Computed values

At the DFT (r2SCAN) level, GaRu₂Y₅ [No. 140] shows a plasma frequency of 2.38 eV, a rms Fermi velocity of 2.78 ×10⁵ m/s, a resistivity times mean free path of 25.7 ×10⁻¹⁶ Ω m², a lowest plasma frequency of 2.26 eV, a highest plasma frequency of 2.43 eV and a resistivity times mean free path along best axis of 25.2 ×10⁻¹⁶ Ω m². At the DFT (r2SCAN) level, ScCoAl [P-62m] shows a plasma frequency of 2.42 eV, a rms Fermi velocity of 2.56 ×10⁵ m/s, a resistivity times mean free path of 22.3 ×10⁻¹⁶ Ω m², a lowest plasma frequency of 1.98 eV, a highest plasma frequency of 3.12 eV and a resistivity times mean free path along best axis of 13.6 ×10⁻¹⁶ Ω m². According to r²SCAN+rVV10, MgB₃F₁₂ [No. 176] has a plasma frequency of 1.10 eV, a rms Fermi velocity of 1.29 ×10⁵ m/s, a resistivity times mean free path of 58.5 ×10⁻¹⁶ Ω m², a lowest plasma frequency of 0.23 eV, a highest plasma frequency of 1.87 eV and a resistivity times mean free path along best axis of 20.5 ×10⁻¹⁶ Ω m². At the r²SCAN+rVV10 level, La₄As₂TeS [No. 74] shows a plasma frequency of 3.44 eV, a rms Fermi velocity of 5.83 ×10⁵ m/s, a resistivity times mean free path of 25.7 ×10⁻¹⁶ Ω m², a lowest plasma frequency of 3.36 eV, a highest plasma frequency of 3.57 eV and a resistivity times mean free path along best axis of 24.4 ×10⁻¹⁶ Ω m².